* WMoCo6 [P-6m2], +2% uniaxial strain along [11-20]: vdW-DF2 density of states within about 0.2 eV of the Fermi level 0.709 states/eV per atom, spin polarisation near the Fermi level -17.49 %, largest spin moment on one atom 0.382 μB